Relaxed structures from a DFT study of these cases:
- a 2-atom Pd cluster on bare β-Si3N4(0001)
- a single Pd adatom on bare β-Si3N4(0001)
- a 3-atom Pd cluster on bare β-Si3N4(0001)
- a 4-atom Pd cluster on bare β-Si3N4(0001)
- a 5-atom Pd cluster on bare β-Si3N4(0001)
- a 6-atom Pd cluster on bare β-Si3N4(0001)

They can include metastable forms and reference structures, such as a clean host or a free molecule. Learned potentials proposed many of the starting structures, and made any amorphous part.

A slab (H18N60Pd5Si45), relaxed in rev-vdW-DF2 with the first 60 atoms held:
128
Lattice="13.1581 0 0 -6.5791 11.3953 0 0 0 25.8" pbc="T T F"
H 10.907 0.976 2
H 6.859 1.36 2
H 1.971 1.461 2
H 4.328 4.775 2
H 0.28 5.159 2
H 8.55 5.26 2
H -2.251 8.573 2
H 6.859 8.957 2
H 1.971 9.058 2
H 4.547 1.866 2.36
H -0.658 2.726 2.36
H 9.269 3.005 2.36
H -2.032 5.664 2.36
H 5.922 6.525 2.36
H 2.69 6.803 2.36
H 4.547 9.463 2.36
H -0.657 10.323 2.36
H -3.889 10.601 2.36
N 8.772 0 3.197
Si 10.487 0.212 3.197
Si 7.731 1.379 3.197
Si 1.52 2.207 3.197
N -0.204 2.392 3.197
N 4.609 2.426 3.197
N 8.752 2.779 3.197
N 2.193 3.798 3.197
Si 3.908 4.011 3.197
Si 1.152 5.177 3.197
Si 8.099 6.006 3.197
N -1.97 6.225 3.197
N 6.376 6.19 3.197
N 2.173 6.577 3.197
N -4.386 7.597 3.197
Si -2.672 7.809 3.197
Si 7.731 8.975 3.197
Si 1.52 9.804 3.197
N -0.204 9.989 3.197
N 4.609 10.023 3.197
N -4.406 10.375 3.197
N 4.386 0 4.649
N 10.985 1.02 4.649
N 1.97 1.372 4.649
N 6.782 1.406 4.649
Si 5.059 1.591 4.649
Si -1.152 2.42 4.649
Si 9.251 3.586 4.649
N -2.193 3.798 4.649
N 4.406 4.818 4.649
N 0.203 5.205 4.649
N 8.549 5.171 4.649
Si -1.52 5.39 4.649
Si 5.427 6.218 4.649
Si 2.672 7.384 4.649
N 4.386 7.597 4.649
N -2.173 8.617 4.649
N 1.97 8.969 4.649
N 6.782 9.003 4.649
Si 5.059 9.188 4.649
Si -1.152 10.017 4.649
Si -3.908 11.183 4.649
N 8.782 0.01 6.15
Si 10.518 0.193 6.109
Si 7.744 1.404 6.089
Si 1.488 2.202 6.113
N -0.235 2.39 6.128
N 4.659 2.419 6.127
N 8.722 2.833 6.131
N 2.202 3.781 6.139
Si 3.923 3.994 6.091
Si 1.169 5.197 6.092
Si 8.055 6.005 6.086
N -1.968 6.223 6.098
N 6.329 6.155 6.135
N 2.169 6.612 6.12
N 8.748 7.594 6.118
Si -2.687 7.786 6.078
Si 7.73 8.991 6.112
Si 1.525 9.802 6.093
N -0.203 9.97 6.111
N 4.636 10.004 6.131
N -4.396 10.394 6.125
N 0.194 5.124 7.495
N -2.237 8.61 7.515
N 4.426 0.016 7.56
N 10.954 1.041 7.561
N 6.829 1.345 7.593
N 1.882 1.357 7.594
Si -1.218 2.473 7.585
N 10.92 3.85 7.584
N 4.322 4.81 7.585
N 8.584 5.26 7.579
Si -1.512 5.445 7.61
N 4.363 7.587 7.641
N 2.024 9.024 7.587
N 6.825 8.993 7.587
Si 5.071 9.165 7.648
Si -1.161 9.973 7.587
Si -3.863 11.221 7.579
Si 5.094 1.612 7.654
Si 9.211 3.638 7.653
Si 5.398 6.195 7.679
Si 2.633 7.34 7.692
Si 7.988 1.456 8.841
Si 3.759 3.77 8.822
Si 7.924 6.232 8.824
Si 1.381 9.944 8.859
Si 10.606 0.181 9.046
Si 1.102 5.212 9.002
Si -2.624 7.809 9.036
Si 1.405 2.108 9.114
N 4.552 2.365 9.074
N -0.31 2.547 9.141
N 8.813 2.824 9.099
N 6.332 6.214 9.088
N -1.895 6.285 9.082
N 2.099 6.525 9.057
Si 7.721 9.099 9.089
N -0.249 9.938 9.083
N 4.662 10.022 9.082
N -4.166 10.34 9.117
N 2.109 3.735 9.288
N -4.394 7.653 9.306
N 2.222 11.393 9.319
Pd -0.885 4.559 10.021
Pd -2.224 9.874 10.03
Pd 6.417 10.741 10.077
Pd 2.189 0.442 10.511
Pd 11.628 1.669 10.508

A slab (H18N60Pd5Si45), relaxed in PBEsol with the first 60 atoms held:
128
Lattice="13.1581 0 0 -6.5791 11.3953 0 0 0 25.8" pbc="T T F"
H 10.907 0.976 2
H 6.859 1.36 2
H 1.971 1.461 2
H 4.328 4.775 2
H 0.28 5.159 2
H 8.55 5.26 2
H -2.251 8.573 2
H 6.859 8.957 2
H 1.971 9.058 2
H 4.547 1.866 2.36
H -0.658 2.726 2.36
H 9.269 3.005 2.36
H -2.032 5.664 2.36
H 5.922 6.525 2.36
H 2.69 6.803 2.36
H 4.547 9.463 2.36
H -0.657 10.323 2.36
H -3.889 10.601 2.36
N 8.772 0 3.197
Si 10.487 0.212 3.197
Si 7.731 1.379 3.197
Si 1.52 2.207 3.197
N -0.204 2.392 3.197
N 4.609 2.426 3.197
N 8.752 2.779 3.197
N 2.193 3.798 3.197
Si 3.908 4.011 3.197
Si 1.152 5.177 3.197
Si 8.099 6.006 3.197
N -1.97 6.225 3.197
N 6.376 6.19 3.197
N 2.173 6.577 3.197
N -4.386 7.597 3.197
Si -2.672 7.809 3.197
Si 7.731 8.975 3.197
Si 1.52 9.804 3.197
N -0.204 9.989 3.197
N 4.609 10.023 3.197
N -4.406 10.375 3.197
N 4.386 0 4.649
N 10.985 1.02 4.649
N 1.97 1.372 4.649
N 6.782 1.406 4.649
Si 5.059 1.591 4.649
Si -1.152 2.42 4.649
Si 9.251 3.586 4.649
N -2.193 3.798 4.649
N 4.406 4.818 4.649
N 0.203 5.205 4.649
N 8.549 5.171 4.649
Si -1.52 5.39 4.649
Si 5.427 6.218 4.649
Si 2.672 7.384 4.649
N 4.386 7.597 4.649
N -2.173 8.617 4.649
N 1.97 8.969 4.649
N 6.782 9.003 4.649
Si 5.059 9.188 4.649
Si -1.152 10.017 4.649
Si -3.908 11.183 4.649
Si 10.495 0.197 6.08
Si 7.744 1.391 6.097
Si 1.502 2.208 6.08
N -0.224 2.349 6.115
N 4.62 2.412 6.107
N 8.758 2.795 6.106
N 2.18 3.808 6.136
Si 3.912 3.993 6.097
Si 1.16 5.214 6.088
Si 8.082 6.012 6.096
N -1.911 6.214 6.132
N 6.358 6.189 6.106
N 2.153 6.634 6.131
N -4.372 7.605 6.135
Si -2.644 7.784 6.088
Si 7.74 8.991 6.08
Si 1.484 9.794 6.088
N -0.242 9.942 6.131
N 4.656 10.027 6.115
N -4.433 10.415 6.115
N 2.192 11.379 6.136
N 6.802 1.348 7.535
N 4.349 4.828 7.535
N 8.59 5.218 7.533
N 10.883 1.063 7.552
N 2.059 1.439 7.551
Si 5.065 1.551 7.579
Si -1.141 2.401 7.642
Si 9.281 3.611 7.578
N -2.165 3.792 7.593
N 0.252 5.167 7.59
Si 5.391 6.233 7.579
N 4.376 7.624 7.593
N -2.23 8.592 7.589
N 6.795 8.894 7.551
N 1.98 9.031 7.588
Si 5.07 9.207 7.642
Si -3.929 11.183 7.642
N -2.212 11.372 7.593
Si -1.492 5.378 7.661
Si 2.667 7.415 7.66
Si -1.175 9.996 7.66
Si 10.392 0.001 8.785
Si 1.385 2.395 8.785
Si 1.439 5.233 8.817
Si -2.766 7.535 8.818
Si -5.197 9.003 8.785
Si 1.328 10.023 8.817
N -0.207 2.397 9.048
N 4.64 2.401 9.019
N 8.751 2.82 9.015
N 6.343 6.175 9.016
N 4.608 10.017 9.049
N -4.401 10.38 9.049
Si 7.671 1.497 9.06
Si 4.043 4.001 9.061
Si 8.029 5.899 9.059
N -2.007 6.13 9.101
N 2.268 6.597 9.099
N -0.267 10.058 9.099
N 8.747 0.056 9.303
N 2.256 3.792 9.303
Pd 6.592 3.809 9.286
N 8.736 7.551 9.303
Pd 5.912 1.508 10.473
Pd 8.94 4.386 10.46
Pd 4.919 5.529 10.469
Pd 6.608 3.808 11.826

A slab (H18N60Pd5Si45), relaxed in rev-vdW-DF2 with the first 60 atoms held:
128
Lattice="13.1581 0 0 -6.5791 11.3953 0 0 0 25.8" pbc="T T F"
H 10.907 0.976 2
H 6.859 1.36 2
H 1.971 1.461 2
H 4.328 4.775 2
H 0.28 5.159 2
H 8.55 5.26 2
H -2.251 8.573 2
H 6.859 8.957 2
H 1.971 9.058 2
H 4.547 1.866 2.36
H -0.658 2.726 2.36
H 9.269 3.005 2.36
H -2.032 5.664 2.36
H 5.922 6.525 2.36
H 2.69 6.803 2.36
H 4.547 9.463 2.36
H -0.657 10.323 2.36
H -3.889 10.601 2.36
N 8.772 0 3.197
Si 10.487 0.212 3.197
Si 7.731 1.379 3.197
Si 1.52 2.207 3.197
N -0.204 2.392 3.197
N 4.609 2.426 3.197
N 8.752 2.779 3.197
N 2.193 3.798 3.197
Si 3.908 4.011 3.197
Si 1.152 5.177 3.197
Si 8.099 6.006 3.197
N -1.97 6.225 3.197
N 6.376 6.19 3.197
N 2.173 6.577 3.197
N -4.386 7.597 3.197
Si -2.672 7.809 3.197
Si 7.731 8.975 3.197
Si 1.52 9.804 3.197
N -0.204 9.989 3.197
N 4.609 10.023 3.197
N -4.406 10.375 3.197
N 4.386 0 4.649
N 10.985 1.02 4.649
N 1.97 1.372 4.649
N 6.782 1.406 4.649
Si 5.059 1.591 4.649
Si -1.152 2.42 4.649
Si 9.251 3.586 4.649
N -2.193 3.798 4.649
N 4.406 4.818 4.649
N 0.203 5.205 4.649
N 8.549 5.171 4.649
Si -1.52 5.39 4.649
Si 5.427 6.218 4.649
Si 2.672 7.384 4.649
N 4.386 7.597 4.649
N -2.173 8.617 4.649
N 1.97 8.969 4.649
N 6.782 9.003 4.649
Si 5.059 9.188 4.649
Si -1.152 10.017 4.649
Si -3.908 11.183 4.649
Si 10.494 0.196 6.085
Si 7.74 1.393 6.105
Si 1.502 2.209 6.085
N -0.226 2.35 6.122
N 4.623 2.412 6.112
N 8.757 2.798 6.112
N 2.182 3.81 6.136
Si 3.916 3.995 6.105
Si 1.16 5.215 6.094
Si 8.082 6.008 6.104
N -1.913 6.211 6.136
N 6.356 6.186 6.112
N 2.157 6.633 6.136
N -4.372 7.602 6.135
Si -2.644 7.783 6.094
Si 7.741 8.991 6.085
Si 1.483 9.793 6.093
N -0.243 9.946 6.136
N 4.656 10.025 6.122
N -4.431 10.416 6.122
N 2.189 11.381 6.136
N 10.885 1.053 7.565
N 2.049 1.442 7.564
N 6.804 1.353 7.552
Si 5.065 1.555 7.591
Si 9.278 3.61 7.589
N -2.166 3.792 7.601
N 4.351 4.825 7.553
N 0.253 5.165 7.598
N 8.585 5.218 7.55
Si 5.394 6.231 7.59
N 4.377 7.623 7.601
N -2.233 8.593 7.597
N 6.804 8.902 7.565
N 1.981 9.033 7.596
N -2.211 11.373 7.601
Si -1.146 2.395 7.653
Si -1.489 5.377 7.669
Si 2.666 7.418 7.669
Si 5.077 9.205 7.653
Si -1.177 9.994 7.669
Si -3.931 11.19 7.653
Si 10.407 0.004 8.822
Si 1.381 2.38 8.822
Si 7.95 9.013 8.822
Si 1.414 5.243 8.852
Si -2.745 7.551 8.853
Si 1.331 9.997 8.852
N 4.624 2.395 9.036
N 8.765 2.808 9.032
N 6.345 6.193 9.033
Si 7.678 1.49 9.08
N -0.216 2.391 9.066
Si 4.032 3.998 9.081
Si 8.031 5.908 9.08
N -1.997 6.133 9.114
N 2.261 6.603 9.113
N -0.269 10.049 9.112
N 4.617 10.012 9.067
N -4.401 10.39 9.067
N 8.75 0.041 9.32
N 2.24 3.797 9.319
Pd 6.592 3.809 9.326
N 8.748 7.561 9.319
Pd 5.912 1.466 10.512
Pd 8.973 4.406 10.501
Pd 4.884 5.548 10.509
Pd 6.607 3.806 11.899

A slab (H18N60Pd6Si45), relaxed in r2SCAN+rVV10 with the first 60 atoms held:
129
Lattice="13.1581 0 0 -6.5791 11.3953 0 0 0 25.8" pbc="T T F"
H 10.907 0.976 2
H 6.859 1.36 2
H 1.971 1.461 2
H 4.328 4.775 2
H 0.28 5.159 2
H 8.55 5.26 2
H -2.251 8.573 2
H 6.859 8.957 2
H 1.971 9.058 2
H 4.547 1.866 2.36
H -0.658 2.726 2.36
H 9.269 3.005 2.36
H -2.032 5.664 2.36
H 5.922 6.525 2.36
H 2.69 6.803 2.36
H 4.547 9.463 2.36
H -0.657 10.323 2.36
H -3.889 10.601 2.36
N 8.772 0 3.197
Si 10.487 0.212 3.197
Si 7.731 1.379 3.197
Si 1.52 2.207 3.197
N -0.204 2.392 3.197
N 4.609 2.426 3.197
N 8.752 2.779 3.197
N 2.193 3.798 3.197
Si 3.908 4.011 3.197
Si 1.152 5.177 3.197
Si 8.099 6.006 3.197
N -1.97 6.225 3.197
N 6.376 6.19 3.197
N 2.173 6.577 3.197
N -4.386 7.597 3.197
Si -2.672 7.809 3.197
Si 7.731 8.975 3.197
Si 1.52 9.804 3.197
N -0.204 9.989 3.197
N 4.609 10.023 3.197
N -4.406 10.375 3.197
N 4.386 0 4.649
N 10.985 1.02 4.649
N 1.97 1.372 4.649
N 6.782 1.406 4.649
Si 5.059 1.591 4.649
Si -1.152 2.42 4.649
Si 9.251 3.586 4.649
N -2.193 3.798 4.649
N 4.406 4.818 4.649
N 0.203 5.205 4.649
N 8.549 5.171 4.649
Si -1.52 5.39 4.649
Si 5.427 6.218 4.649
Si 2.672 7.384 4.649
N 4.386 7.597 4.649
N -2.173 8.617 4.649
N 1.97 8.969 4.649
N 6.782 9.003 4.649
Si 5.059 9.188 4.649
Si -1.152 10.017 4.649
Si -3.908 11.183 4.649
N 8.79 0.012 6.124
Si 10.52 0.205 6.092
Si 7.755 1.401 6.09
Si 1.478 2.217 6.076
N -0.239 2.361 6.116
N 4.63 2.424 6.104
N 8.768 2.801 6.112
N 2.194 3.801 6.101
Si 3.906 3.999 6.093
Si 1.174 5.194 6.066
Si 8.076 6.003 6.086
N -1.918 6.204 6.125
N 6.352 6.175 6.117
N 2.169 6.616 6.122
N 8.768 7.591 6.106
Si -2.663 7.761 6.078
Si 7.735 8.972 6.075
Si 1.519 9.823 6.085
N -0.207 9.979 6.092
N 4.668 10.019 6.126
N -4.437 10.389 6.098
N 2.032 1.422 7.49
N 6.789 1.386 7.533
Si 5.065 1.523 7.525
N 0.26 5.089 7.53
N 8.636 5.208 7.507
N -2.244 8.614 7.5
N 2.012 9.059 7.547
Si -1.209 9.984 7.518
N -2.215 11.365 7.488
N 10.891 1.072 7.575
Si 9.31 3.609 7.578
N 4.358 4.803 7.559
Si 5.42 6.2 7.625
Si 2.655 7.438 7.629
N 4.384 7.59 7.64
N 6.83 8.923 7.586
Si -3.937 11.207 7.561
Si -1.098 2.413 7.687
N -2.147 3.811 7.667
Si -1.454 5.403 7.656
Si 5.074 9.19 7.664
Si 10.343 -0.001 8.783
Si 1.393 5.188 8.784
Si -5.143 8.955 8.802
Si 7.672 1.486 9.034
Si 1.521 2.211 8.971
N 4.482 2.238 9.044
N -0.104 2.396 9.036
N 8.749 2.81 9.016
Si 4.057 3.944 9.042
Si 8.077 5.946 8.965
N 6.407 6.114 9.021
N 2.024 6.679 9.036
Si -2.519 7.766 9.009
Si 1.379 9.789 8.996
N 4.572 10.026 9.033
N -0.303 10.058 8.985
N -1.718 6.317 9.062
N -4.372 10.388 9.051
N 8.682 0.009 9.278
N 2.297 3.82 9.258
N -4.309 7.536 9.262
Pd 0.194 7.875 9.581
Pd 3.124 0.793 9.986
Pd 6.127 4.223 9.995
Pd -1.92 9.612 10.263
Pd 5.837 1.646 10.447
Pd 8.785 4.275 10.407

A slab (H18N60Pd6Si45), relaxed in r2SCAN+rVV10 with the first 60 atoms held:
129
Lattice="13.1581 0 0 -6.5791 11.3953 0 0 0 25.8" pbc="T T F"
H 10.907 0.976 2
H 6.859 1.36 2
H 1.971 1.461 2
H 4.328 4.775 2
H 0.28 5.159 2
H 8.55 5.26 2
H -2.251 8.573 2
H 6.859 8.957 2
H 1.971 9.058 2
H 4.547 1.866 2.36
H -0.658 2.726 2.36
H 9.269 3.005 2.36
H -2.032 5.664 2.36
H 5.922 6.525 2.36
H 2.69 6.803 2.36
H 4.547 9.463 2.36
H -0.657 10.323 2.36
H -3.889 10.601 2.36
N 8.772 0 3.197
Si 10.487 0.212 3.197
Si 7.731 1.379 3.197
Si 1.52 2.207 3.197
N -0.204 2.392 3.197
N 4.609 2.426 3.197
N 8.752 2.779 3.197
N 2.193 3.798 3.197
Si 3.908 4.011 3.197
Si 1.152 5.177 3.197
Si 8.099 6.006 3.197
N -1.97 6.225 3.197
N 6.376 6.19 3.197
N 2.173 6.577 3.197
N -4.386 7.597 3.197
Si -2.672 7.809 3.197
Si 7.731 8.975 3.197
Si 1.52 9.804 3.197
N -0.204 9.989 3.197
N 4.609 10.023 3.197
N -4.406 10.375 3.197
N 4.386 0 4.649
N 10.985 1.02 4.649
N 1.97 1.372 4.649
N 6.782 1.406 4.649
Si 5.059 1.591 4.649
Si -1.152 2.42 4.649
Si 9.251 3.586 4.649
N -2.193 3.798 4.649
N 4.406 4.818 4.649
N 0.203 5.205 4.649
N 8.549 5.171 4.649
Si -1.52 5.39 4.649
Si 5.427 6.218 4.649
Si 2.672 7.384 4.649
N 4.386 7.597 4.649
N -2.173 8.617 4.649
N 1.97 8.969 4.649
N 6.782 9.003 4.649
Si 5.059 9.188 4.649
Si -1.152 10.017 4.649
Si -3.908 11.183 4.649
N 8.792 0.011 6.122
Si 10.519 0.209 6.094
Si 7.756 1.403 6.085
Si 1.476 2.214 6.079
N -0.242 2.362 6.119
N 4.634 2.42 6.107
N 8.759 2.811 6.116
N 2.199 3.8 6.108
Si 3.913 3.988 6.089
Si 1.172 5.187 6.065
Si 8.091 6.003 6.093
N -1.924 6.203 6.125
N 6.362 6.185 6.108
N 2.169 6.608 6.117
N 8.77 7.591 6.11
Si -2.661 7.765 6.078
Si 7.74 8.974 6.072
Si 1.514 9.825 6.085
N -0.212 9.975 6.093
N 4.674 10.025 6.124
N -4.435 10.392 6.099
N 6.782 1.334 7.513
N 2.024 1.412 7.49
Si 5.07 1.541 7.545
N 4.41 4.785 7.548
N 0.256 5.092 7.527
N 8.625 5.221 7.536
N -2.259 8.627 7.499
N 2.001 9.048 7.542
Si -1.21 9.992 7.524
N -2.214 11.379 7.517
N 10.893 1.06 7.586
Si 9.283 3.593 7.624
Si 5.39 6.227 7.564
Si 2.644 7.436 7.614
N 4.367 7.605 7.6
N 6.834 8.923 7.581
Si -3.932 11.205 7.567
Si -1.107 2.416 7.695
N -2.164 3.809 7.673
Si -1.463 5.399 7.658
Si 5.08 9.198 7.654
Si 1.379 5.181 8.788
Si -5.14 8.955 8.803
Si 3.772 11.374 8.79
Si 7.712 1.432 8.979
Si 1.527 2.209 8.967
N -0.097 2.402 9.031
N 8.698 2.788 9.017
Si 8.032 5.948 8.985
N -1.695 6.337 9.048
N 6.356 6.282 9
N 2.066 6.654 9.037
Si -2.531 7.761 9.002
Si 1.371 9.754 9.003
N -0.308 10.03 8.992
N 4.588 10.009 9.038
N 4.565 2.314 9.066
Si 4.058 3.985 9.051
N -4.359 10.383 9.059
N 2.299 3.818 9.252
N -4.323 7.524 9.268
N 2.111 11.36 9.278
Pd 0.205 7.833 9.578
Pd 7.179 3.997 9.919
Pd 3.146 0.828 9.984
Pd -1.93 9.588 10.261
Pd 5.919 1.658 10.446
Pd 5.09 5.489 10.423

A slab (H18N60Pd6Si45), relaxed in r2SCAN+rVV10 with the first 60 atoms held:
129
Lattice="13.1581 0 0 -6.5791 11.3953 0 0 0 25.8" pbc="T T F"
H 10.907 0.976 2
H 6.859 1.36 2
H 1.971 1.461 2
H 4.328 4.775 2
H 0.28 5.159 2
H 8.55 5.26 2
H -2.251 8.573 2
H 6.859 8.957 2
H 1.971 9.058 2
H 4.547 1.866 2.36
H -0.658 2.726 2.36
H 9.269 3.005 2.36
H -2.032 5.664 2.36
H 5.922 6.525 2.36
H 2.69 6.803 2.36
H 4.547 9.463 2.36
H -0.657 10.323 2.36
H -3.889 10.601 2.36
N 8.772 0 3.197
Si 10.487 0.212 3.197
Si 7.731 1.379 3.197
Si 1.52 2.207 3.197
N -0.204 2.392 3.197
N 4.609 2.426 3.197
N 8.752 2.779 3.197
N 2.193 3.798 3.197
Si 3.908 4.011 3.197
Si 1.152 5.177 3.197
Si 8.099 6.006 3.197
N -1.97 6.225 3.197
N 6.376 6.19 3.197
N 2.173 6.577 3.197
N -4.386 7.597 3.197
Si -2.672 7.809 3.197
Si 7.731 8.975 3.197
Si 1.52 9.804 3.197
N -0.204 9.989 3.197
N 4.609 10.023 3.197
N -4.406 10.375 3.197
N 4.386 0 4.649
N 10.985 1.02 4.649
N 1.97 1.372 4.649
N 6.782 1.406 4.649
Si 5.059 1.591 4.649
Si -1.152 2.42 4.649
Si 9.251 3.586 4.649
N -2.193 3.798 4.649
N 4.406 4.818 4.649
N 0.203 5.205 4.649
N 8.549 5.171 4.649
Si -1.52 5.39 4.649
Si 5.427 6.218 4.649
Si 2.672 7.384 4.649
N 4.386 7.597 4.649
N -2.173 8.617 4.649
N 1.97 8.969 4.649
N 6.782 9.003 4.649
Si 5.059 9.188 4.649
Si -1.152 10.017 4.649
Si -3.908 11.183 4.649
Si 10.482 0.175 6.071
Si 7.747 1.399 6.096
Si 1.508 2.217 6.067
N -0.208 2.377 6.101
N 4.613 2.41 6.102
N 8.764 2.803 6.111
N 2.185 3.809 6.118
Si 3.914 3.991 6.08
Si 1.175 5.217 6.075
Si 8.077 6.006 6.097
N -1.911 6.229 6.116
N 6.356 6.183 6.099
N 2.165 6.632 6.132
N -4.38 7.599 6.134
Si -2.655 7.792 6.08
Si 7.733 8.995 6.081
Si 1.479 9.794 6.081
N -0.246 9.953 6.123
N 4.643 10.014 6.103
N -4.428 10.415 6.113
N 2.171 11.379 6.117
N 10.897 1.052 7.467
N 6.814 1.443 7.548
N 4.332 4.837 7.502
N 8.581 5.198 7.541
N 4.373 0.001 7.594
N 2.007 1.436 7.553
Si 5.07 1.575 7.582
Si -1.18 2.38 7.568
Si 9.311 3.62 7.568
N -2.141 3.823 7.555
N 0.265 5.19 7.576
Si -1.475 5.408 7.635
Si 5.385 6.241 7.562
Si 2.693 7.433 7.649
N 4.392 7.646 7.606
N -2.248 8.613 7.57
N 6.793 8.916 7.553
N 1.975 9.02 7.576
Si -3.925 11.192 7.636
Si 5.057 9.259 7.664
Si -1.177 10.004 7.651
Si 1.324 2.353 8.794
Si 1.416 5.241 8.814
Si -2.752 7.556 8.804
Si -5.206 9.016 8.783
Si 1.354 10.05 8.788
Si 10.504 0.222 8.963
N -0.279 2.315 9.048
N 4.607 2.433 9.004
Si 3.96 4.014 9.02
Si 8.02 5.919 9.046
N 6.347 6.16 8.976
N 4.598 10.12 9.015
N -4.4 10.384 9.031
Si 7.713 1.517 9.056
N 8.912 2.778 9.066
N -1.959 6.177 9.057
N 2.342 6.548 9.094
N -0.241 10.04 9.051
N 8.742 0.078 9.243
N 2.171 3.767 9.257
Pd 6.387 3.95 9.318
N 8.747 7.559 9.273
Pd 10.869 2.255 10.001
Pd 4.426 5.782 10.292
Pd 5.961 1.634 10.489
Pd 8.707 4.316 10.533
Pd 6.246 4.241 11.824

A slab (H18N60Pd6Si45, net moment 2 μB), relaxed in r2SCAN+rVV10 with the first 60 atoms held:
129
Lattice="13.1581 0 0 -6.5791 11.3953 0 0 0 25.8" pbc="T T F"
H 10.907 0.976 2
H 6.859 1.36 2
H 1.971 1.461 2
H 4.328 4.775 2
H 0.28 5.159 2
H 8.55 5.26 2
H -2.251 8.573 2
H 6.859 8.957 2
H 1.971 9.058 2
H 4.547 1.866 2.36
H -0.658 2.726 2.36
H 9.269 3.005 2.36
H -2.032 5.664 2.36
H 5.922 6.525 2.36
H 2.69 6.803 2.36
H 4.547 9.463 2.36
H -0.657 10.323 2.36
H -3.889 10.601 2.36
N 8.772 0 3.197
Si 10.487 0.212 3.197
Si 7.731 1.379 3.197
Si 1.52 2.207 3.197
N -0.204 2.392 3.197
N 4.609 2.426 3.197
N 8.752 2.779 3.197
N 2.193 3.798 3.197
Si 3.908 4.011 3.197
Si 1.152 5.177 3.197
Si 8.099 6.006 3.197
N -1.97 6.225 3.197
N 6.376 6.19 3.197
N 2.173 6.577 3.197
N -4.386 7.597 3.197
Si -2.672 7.809 3.197
Si 7.731 8.975 3.197
Si 1.52 9.804 3.197
N -0.204 9.989 3.197
N 4.609 10.023 3.197
N -4.406 10.375 3.197
N 4.386 0 4.649
N 10.985 1.02 4.649
N 1.97 1.372 4.649
N 6.782 1.406 4.649
Si 5.059 1.591 4.649
Si -1.152 2.42 4.649
Si 9.251 3.586 4.649
N -2.193 3.798 4.649
N 4.406 4.818 4.649
N 0.203 5.205 4.649
N 8.549 5.171 4.649
Si -1.52 5.39 4.649
Si 5.427 6.218 4.649
Si 2.672 7.384 4.649
N 4.386 7.597 4.649
N -2.173 8.617 4.649
N 1.97 8.969 4.649
N 6.782 9.003 4.649
Si 5.059 9.188 4.649
Si -1.152 10.017 4.649
Si -3.908 11.183 4.649
Si 10.512 0.173 6.079
Si 7.75 1.377 6.066
Si 1.493 2.214 6.067
N -0.233 2.343 6.122
N 4.657 2.432 6.11
N 8.746 2.785 6.095
N 2.187 3.8 6.131
Si 3.922 4.002 6.079
Si 1.165 5.216 6.093
Si 8.066 6.02 6.077
N -1.956 6.205 6.104
N 6.349 6.177 6.105
N 2.181 6.607 6.12
N -4.382 7.609 6.119
Si -2.661 7.787 6.096
Si 7.743 8.998 6.074
Si 1.502 9.793 6.103
N -0.218 9.993 6.096
N 4.653 10.001 6.124
N -4.423 10.417 6.109
N 2.209 11.385 6.131
N 4.363 0.033 7.538
N 6.834 1.347 7.549
N 1.979 1.422 7.546
N 4.34 4.853 7.545
N 0.204 5.186 7.527
N 8.605 5.212 7.484
N -2.163 8.594 7.548
N 6.818 8.944 7.547
N 10.92 0.996 7.582
Si 5.092 1.597 7.625
Si -1.175 2.378 7.622
Si 9.221 3.607 7.57
N 10.957 3.751 7.565
Si -1.518 5.332 7.554
Si 2.679 7.394 7.635
N 4.395 7.575 7.638
N 1.98 9 7.563
Si -1.198 10.05 7.552
Si -3.917 11.204 7.621
Si 5.475 6.206 7.664
Si 5.09 9.155 7.652
Si 7.971 1.407 8.807
Si 1.412 2.394 8.792
Si 3.9 3.793 8.778
Si -5.185 9.03 8.788
Si 3.831 11.306 8.803
N 4.653 2.399 9.034
N 8.762 2.821 9.043
Si 1.104 5.229 9.027
Si 8.076 6.021 8.951
N -2.162 6.129 8.971
N 6.448 6.149 9.018
N 2.059 6.622 9.045
Si -2.605 7.82 9.046
Si 1.347 9.694 9.029
N -0.267 10.184 8.966
N -4.361 10.398 9.028
N -0.201 2.46 9.055
N 4.651 9.961 9.063
N 2.24 3.824 9.222
N -4.351 7.624 9.239
N 2.173 11.336 9.287
Pd 9.737 4.694 10.016
Pd -0.486 4.224 10.306
Pd 0.897 7.785 10.325
Pd -1.298 9.185 10.453
Pd -1.549 6.491 10.92
Pd -0.393 7.954 12.597
